Compound	Case	Functional	Remark	Result
a-Ga-Zn-O (cation ratio Ga:Zn = 1:1)	O atom (bonded to 2 Ga and 2 Zn; 3.71 Å from the defect) at interstitial H (charge -1; as H on metal; nearest metals Ga at 1.6 Å, Zn at 2.2 Å, Ga at 2.5 Å, Zn at 2.9 Å and Zn at 3.0 Å)	r2SCAN	such values missed their lab check; a learned potential made the glass; usually not the lowest form at this charge	¹⁷O quadrupolar coupling constant C_Q 3.47 MHz; quadrupolar asymmetry parameter ηQ 0.82
In-Ga-Zn oxide (amorphous, 2:1:3 metal atomic ratio)	O atom (bonded to 1 In and 3 Zn; 2.56 Å from the defect) at an O vacancy (charge 0; the missing O was bonded to 3 In and 1 Zn; nearest metals In at 2.2 Å, In at 2.3 Å, Zn at 2.4 Å, Zn at 3.2 Å and Zn at 3.2 Å)	HSE06 on r²SCAN geometries	such values missed their lab check; a learned potential made the glass; it may ionize in a larger cell; includes a lasting rearrangement of the glass	¹⁷O quadrupolar coupling constant C_Q 3.04 MHz